Calculated properties

When H at an interstitial site in amorphous In-Al-Zn oxide (In:Al:Zn = 3:1:2 at. ratio) (154-atom cell, configuration 2) is calculated with HISS (remark: a learned potential made the glass; the activation energy is too high, to judge by measurements on In-Ga-Zn oxides), the percolation barrier for migration, referenced to the deepest site, charge +1 is 1.57 eV.